Calculated properties

Within optPBE-vdW, the (110) surface of MnAu2Ga (Fm-3m) (6.7 Å film) is found to have an E_vac − E_F of 4.71 eV.
orthorhombic GeSi9C2 (Pmm2) was studied in r2SCAN+D3(BJ)-ATM, where its near-Fermi-level density of states (DOS, window half-width ≈ 0.4 eV) equals 0.043 states/eV per atom.